First-principles data

PBE+D3(BJ) run on As3 Ga2 In1(110) surface (space group Cmc21), 4.0 Å thick (remark: doubtful: it includes the strain energy of another functional's geometry) finished: surface energy = 0.59 J/m2
PW91 run on As2 Ca1 Ga2(11-20) surface (space group R-3m), 8.1 Å thick (remark: doubtful: it includes the strain energy of another functional's geometry) finished: surface energy = 0.69 J/m2
MACE-MPA-0 (machine-learned potential) run on VAg3 (space group Pm-3m), (111) surface, 7.2 Å film finished: surface energy = 0.82 J/m2
GGA-PBE run on CoNiSi4 (space group R-3m), (11-20) surface, 5.7 Å film (remark: doubtful: it includes the strain energy of another functional's geometry) finished: surface energy = 1.59 J/m2